Computed values

Calculations on the third transition state in the aqueous cleavage of the Si-Si bond of Si(SiH3)F2-SiH3 (a cluster model of silicon) by HF with acetic acid (3 further explicit waters, etchant at 1 mol/L, its parts already together, associative path; at this point: 2 H transfers) with B3LYP-D4/C-PCM yield a Si-Si bond distance (bond to the leaving group) of 4.160 Å and a magnitude of the unstable-mode frequency of 679 1/cm.

Calculations on Sr3Ti2O7 in the Ruddlesden-Popper structure with 1 substitutional Pb on the Sr sublattice per 2-formula-unit cell (stress-free, space group P1, the ideal Ruddlesden-Popper cell's axes a ≤ b) with DFT-PBEsol (remark: the same calculation in r2SCAN+rVV10 missed its lab check; the cell is polar, so this may be a frozen ferroelectric's response) yield an a-axis soft-mode frequency of 83 1/cm, a wavenumber of the soft transverse optical phonon polarised along b of 95 1/cm, a polar soft-mode frequency ω_SM along c of 89 1/cm, a proportion of the ionic dielectric response along a arising from the soft phonon of 0.52, a fraction of the b-axis ionic permittivity due to the soft mode of 0.13 and a soft-mode fraction of the ionic dielectric tensor component ε_ion,cc of 0.11.

Calculations on dissociative ionization of gas-phase CF3CF=CH2 by electron impact to give F⁺ + CH2CFCF2 + 2e⁻ (parent molecule: 2,3,3,3-tetrafluoropropene) with B2GP-PLYP-D3(BJ)//ωB97X-D3(BJ) (remark: this method's mean absolute error is over its lab check's limit) yield a 0 K thermochemical threshold energy of 22.32 eV.

Calculations on the reaction MoOCl4(g) + Si2H6(g) → Mo(s) + 2 SiCl2(g) + 3 H2(g) + 1/2 O2(g) with optB88-vdW//rev-vdW-DF2 (remark: this method missed its lab check, putting depositions too far uphill) yield an electronic contribution to the reaction energy of 2.91 eV, a ΔG_rxn (200 °C, each gas at 1 bar) of 0.51 eV, a ΔG_rxn (300 °C, each gas at 1 bar) of 0.06 eV and a ΔG_rxn (400 °C, each gas at 1 bar) of -0.40 eV.

Calculations on the gas-phase dissociative electron attachment e⁻ + MoFCl4 → MoCl4⁻ + F with ωB97M-V//ωB97X-D3(BJ) (remark: not checked against measurements) yield a 0 K thermochemical threshold energy of 0.28 eV.

Calculations on the reaction CH2CH* → CH2* + CH* on Si/Ti-terminated C54-TiSi2(131) (axes a < b < c) with harmonic transition-state theory on rev-vdW-DF2 (remark: this method missed its lab check on barriers) yield a log10 of the forward rate constant in s⁻¹ at 200 °C of 0.4, a log10 of the forward rate constant in s⁻¹ at 300 °C of 2.6, a log10 of the forward rate constant in s⁻¹ at 400 °C of 4.2 and a log10 of the reverse rate coefficient in s⁻¹ per surface site at 300 °C, for unit coverages of the reacting species of 1.4.

Calculations on the gas-phase reaction CH3NHCN → CH3 + NHCN with ωB97M(2)//PBE0-D3(BJ) yield a reaction enthalpy at 298 K of 327.2 kJ mol⁻¹.

Calculations on H2O on clean NiO(100) (molecular adsorbate, areal density 0.73 nm⁻²) with r²SCAN+rVV10 (remark: no Hubbard U) yield a shortest adsorbate–surface O–Ni distance of 2.11 Å and a largest O-H bond length change, adsorbed minus free molecule of 0.011 Å.

Calculations on N_i in diamond (C) (neutral charge state with 1 unpaired electron) with DFT (r2SCAN) yield a smallest eigenvalue of the on-site force-constant matrix of N of 11.4 eV/Å², an intermediate principal on-site spring constant k_mid of nitrogen of 69.8 eV/Å² and an on-site spring constant k_max of nitrogen in the direction of greatest stiffness of 108 eV/Å².

With RPBE on r²SCAN geometries, we obtain for Ti-for-W substitution in amorphous WN (arithmetic mean over sites) (remark: not checked against measurements; a learned potential made the glass; some hops don't start from their lowest state; sites were chosen for an easy hop of the host's atom) a solute–vacancy binding energy for an adjacent W vacancy (positive = attraction) of -0.18 eV, a barrier to jump into a neighbouring W vacancy of 0.53 eV and an E_a(vacancy hop) − E_a(W self-hop), from barrier difference minus vacancy binding of -0.46 eV.

Calculations on an ordered monolayer of the carboxylic acid C12H24O2 (R-COOH → RCOO* + ½ H2, R = undecyl) on bare Co(0001) (5.44 molecules per nm², 2 per cell) with rev-vdW-DF2 (remark: this kind of calculation missed its lab check; such tilts were far too large) yield a tail tilt ⟨θ⟩ from the surface normal of 21.5 degrees.

Calculations on the reactant complex of the gas-phase abstraction Ir(acac)(cod) + H → Ir(CH3C(O)CHC(CH2)O)(cod) + H2 (doublet; acac: acetylacetonate, cod: 1,5-cyclooctadiene) with ωB97M-V//ωB97X-D3(BJ) (remark: not checked against measurements) yield a H − H(separated reactants) at 298 K of -130.2 kJ mol⁻¹.

Calculations on the gas-phase reaction TaF4Br → TaF3Br + F with a collision-limit estimate on r²SCAN-D4//PBE0-D3(BJ) (remark: not checked against measurements) yield a log10 of the upper limit to the high-pressure-limit rate constant (s⁻¹) at 200 °C of -45.6, a log10 of the upper limit to the high-pressure-limit rate constant (s⁻¹) at 300 °C of -34.5 and a log10 of the upper limit to the high-pressure-limit rate constant (s⁻¹) at 400 °C of -26.7.

With DFT (r2SCAN), we obtain for an O atom (bonded to 1 In and 2 Ga; 3.24 Å from the defect) at interstitial H (charge +1; as a hydroxyl; nearest metals Zn at 2.4 Å, In at 2.5 Å, Zn at 2.6 Å, In at 2.7 Å and Ga at 3.0 Å) in amorphous indium gallium zinc oxide with an atomic ratio of In:Ga:Zn = 4:2:3 (remark: such values missed their lab check; a learned potential made the glass) a ¹⁷O NMR quadrupolar coupling parameter C_Q of 5.06 MHz and a quadrupole asymmetry parameter η of 0.08.

Calculations on the gas-phase dissociation Te(OMe) → Te + OCH3 with ωB97M-V//ωB97X-D3(BJ) (remark: not checked against measurements) yield a bond dissociation energy at 0 K of 2.07 eV.

Calculations on a C atom (in C10H10Co2O4; bonded to O and Co, and to Rh of the surface) of reacted dicobalt hexacarbonyl tert-butylacetylene (split into C10H10Co2O4 (on Rh) and 2 × CO (on Rh)) on clean Rh(111) (surface concentration Γ = 1.01 nm⁻²) with RPBE ΔSCF on r²SCAN+rVV10 geometries (remark: not checked against measurements; other products may be lower) yield a core-level C 1s binding-energy shift (relative to C bonded to O and Co in gaseous CCTBA, after adding the adsorbate-free surface's work function) of -2.73 eV.

Calculations on Si–Ge bond cleavage in SiH2(GeH3)-GeH3 (SiGe cluster model) by HF with acetic acid in aqueous solution (microsolvated by 3 additional H2O, c(preassociated etchant) = 1 mol/L, associative path) with ωB97M-V/C-PCM//B3LYP-D4 (remark: this method missed its lab check; in ωB97M-V/SMD it lies below a neighboring minimum, so is no barrier from that side) yield a G(TS2) − G(separated reactants) for the Si–Ge bond-breaking step at 25 °C of 101.4 kJ mol⁻¹ and a ΔG(separated reactants → H-transfer TS3) at 25 °C of 88.4 kJ mol⁻¹.

With PBE0-D3(BJ)/SMD//B3LYP-D4, we obtain for the aqueous cleavage of the Si-O bond of Si(OSiH3)(OH)F-OSiH3 (a cluster model of SiO2) by water (helped by H3PO4) (3 further explicit waters, etchant at 1 mol/L, associative path) (remark: this method missed its lab check) a Gibbs energy of activation at 25 °C taken as the largest increase from the reactants or any preceding minimum of 64.9 kJ mol⁻¹ and a common logarithm of the transition-state theory (TST) rate per bond per second in 1 molar etchant at 25 °C of 1.4.

With scalar-relativistic PBE0, we obtain for a pair of neutral C and Nb atoms in vacuum (head-on approach along the lowest potential curve found, at the stated c.m. energy) (remark: not checked against measurements) a distance of closest approach at 1000 eV of 0.3987 Å and a distance of closest approach at 3000 eV of 0.254 Å.

Calculations on the gas-phase dissociative electron attachment e⁻ + In(SiH3)3 → In(SiH3)2⁻ + SiH3 with B2GP-PLYP-D3(BJ)//ωB97X-D3(BJ) (remark: not checked against measurements) yield a 0 K thermochemical threshold energy of 0.64 eV.

With scalar-relativistic r²SCAN, we obtain for a pair of neutral Cr and Lu atoms in vacuum (lab energies for Lu on stationary Cr, classical scattering off the repulsive wall of the lowest electronic state found) (remark: not checked against measurements) a nuclear stopping cross-section S_n(E) at E = 436 eV of 594 eV Å², a nuclear stopping cross-section S_n(E) at E = 1309 eV of 1160 eV Å², a nuclear stopping cross-section S_n(E) at E = 4365 eV of 2260 eV Å² and a nuclear stopping cross-section S_n(E) at E = 13095 eV of 3690 eV Å².

With harmonic transition-state theory on optB88-vdW//rev-vdW-DF2, we obtain for the reaction SiCl3F* → SiCl2F* + Cl* on Si-terminated NiSi2(111) (remark: the same calculation in rev-vdW-DF2 missed its lab check on barriers) a log10 of the forward rate constant in s⁻¹ at 200 °C of 4.5, a log10 of the forward rate constant in s⁻¹ at 300 °C of 5.8, a log10 of the forward rate constant in s⁻¹ at 400 °C of 6.7, a log10 of the reverse rate coefficient in s⁻¹ per surface site at 300 °C, for unit coverages of the reacting species of -2.3 and a log10 of the probability of reaction per surface impingement from the gas at 300 °C of -6.3.

Calculations on Rh_Si in diamond cubic Si (total magnetic moment 1 μB for q = 0 and 0 μB for q = -1) with DD-r²SCAN + one-dimensional multiphonon theory with HSE06 coupling (remark: from an extrapolated curve; such values missed their lab check badly, and real capture can be far faster) yield a direct non-radiative multiphonon capture cross-section for electrons at room temperature, defect initially in charge state 0 of 2.2e-15 cm².

With r²SCAN+rVV10, we obtain for the reaction I* + H* → HI(g) (recombinative desorption) at the two atoms of one dimer (Si-I and Ge-H) on otherwise clean Si(001)-2×1 (2.36 nm² cell) (remark: this method missed its lab check on barriers; no saddle was found) a barrier height of 2.59 eV.